Crystal; Symmetry; System; Theory; Result
monoclinic Zr₄Nb₂Fe₃Zn₃; #12; -; PBEsol+DMFT; "maximum dynamically screened moment of a d shell in the paramagnetic state 0.969 Bohr magnetons; maximum instantaneous local moment of a d shell 1.937 Bohr magnetons; quasiparticle mass enhancement 1/Z 2.075"
monoclinic MgZnSSe; #8; -; r2SCAN; V/N 22.7 Å3/atom
orthorhombic Ba₂Pt₄Ga₃Sb; #21; Ag-on-Pt substitution (site 1 of 3), 1 in 12; HSE06; density of electronic states g(E) within roughly 0.4 eV on either side of the Fermi level 0.316 states/eV per atom
Mg2C3; Pnnm; In substituting for Mg, 1 in 16; r2SCAN; energy of substitution 3.18 eV